Within hybrid DFT (HSE06), Al₄PN₃ [Pm3̄m, #221] (remark: doubtful: it includes the strain energy of another functional's geometry) is found to have an energy of mixing from AlN and AlP in the Fm-3m structure of 593.3 meV/atom.